Simulation summary

According to r2SCAN+rVV10, F-exchanged α-cristobalite SiO₂(101) (initially 4.9 single silanols per nm², 2.5 OH per nm² replaced by F) (simulation cell with a 1.63 nm² cross-section parallel to the surface) (remark: from a provisional projection) has an average ICOHP of the F-Si bonds for added F coordinated to 1 Si of -9.11 eV and an ICOBI_avg (F–Si) for added F with 1 F–Si bonds of 0.68.
At the r2SCAN+rVV10 level, the clean p(2×2)-reconstructed Si(100) surface with asymmetric (buckled) dimers after uptake of 1.7 HF/nm² (simulation cell with a 1.18 nm² cross-section parallel to the surface) (remark: from a provisional projection) shows an average ICOHP of the F-Si bonds for added F coordinated to 1 Si of -8.00 eV and an ICOBI_avg (F–Si) for added F with 1 F–Si bonds of 0.65.
According to r2SCAN+rVV10, HF/β-Si₃N₄(0001) (adsorbed amount 5.3 nm⁻², surface groups before adsorption: 6.0 F/nm² and 6.0 NH/nm²) (simulation cell with a 1.50 nm² cross-section parallel to the surface) (remark: a rebuilt layer, which a real surface needn't reach; from a provisional projection) has an average ICOHP of the F-Si bonds for added F coordinated to 1 Si of -8.90 eV and an ICOBI_avg (F–Si) for added F with 1 F–Si bonds of 0.66.
At the r2SCAN+rVV10 level, Si0.5Ge0.5(100), with OH on each dimer's Si and H on its Ge, on alternate sides of the row, after replacing 3.3 OH per nm² by F (1.23 nm² cell) (remark: from a provisional projection; one random arrangement of the alloy) shows an average ICOHP of the F-Si bonds for added F coordinated to 1 Si of -8.07 eV and an ICOBI_avg (F–Si) for added F with 1 F–Si bonds of 0.66.